hexagonal La2O3, Y–Hf defect pair (Y_La–Hf_La), charge 0, spin 1/2, about C1 symmetry, nucleus: La with 7 O at 2.37 to 3.14 Å, with the most spin; PBEsol on HSE06 geometries (remark: the isotropic part lacks core polarization); ¹³⁹La Fermi contact hyperfine coupling 60.9 MHz; axial component T of the ¹³⁹La A-tensor (A∥ = a_iso + 2T) 7.93 MHz
ZrSiO4 [I41/amd], La on Zr's site, charge +1, spin 1, about C1 symmetry, nucleus: La with 8 O at 2.30 to 2.60 Å, part of the defect, 4.86 Å from the atom with the most spin; r2SCAN on HSE06 geometries (remark: the defect's images may have set the spin's place; the isotropic part lacks core polarization); ¹³⁹La Fermi contact hyperfine coupling 5.48 MHz; axial component T of the ¹³⁹La A-tensor (A∥ = a_iso + 2T) 9.32 MHz
HfZrO4 [Pc, monoclinic], H–La defect pair (H_i–La_Hf), polar orthorhombic phase, Hf and Zr in alternate (001) planes, charge +1, spin 1/2, about C1 symmetry, nucleus: La with 8 O at 2.30 to 2.94 Å and 1 H at 2.92 Å, part of the defect, 2.31 Å from the atom with the most spin; DD-PBE0 on HSE06 geometries (remark: a lower, rearranged state exists; the isotropic part lacks core polarization); ¹³⁹La Fermi contact hyperfine coupling 122 MHz; axial component T of the ¹³⁹La A-tensor (A∥ = a_iso + 2T) 48.8 MHz
monoclinic ZrO2 [P21/c, monoclinic], Ta–La defect pair (Ta_Zr–La_Zr), charge -1, spin 1/2, about C1 symmetry, nucleus: La with 7 O at 2.27 to 2.46 Å, part of the defect, 3.38 Å from the atom with the most spin; r2SCAN on HSE06 geometries (remark: hardly checked against measurements for such a metal; the isotropic part lacks core polarization); ¹³⁹La Fermi contact hyperfine coupling -1.17 MHz; axial component T of the ¹³⁹La A-tensor (A∥ = a_iso + 2T) 0.57 MHz
alpha-Al2O3, Zr–La defect pair (Zr_Al–La_Al), charge +2, spin 1/2, about C1 symmetry, nucleus: La with 11 O at 2.13 to 3.07 Å, part of the defect, 4.13 Å from the atom with the most spin; DD-PBE0 on HSE06 geometries (remark: the isotropic part lacks core polarization); ¹³⁹La Fermi contact hyperfine coupling 57.0 MHz; axial component T of the ¹³⁹La A-tensor (A∥ = a_iso + 2T) 43.0 MHz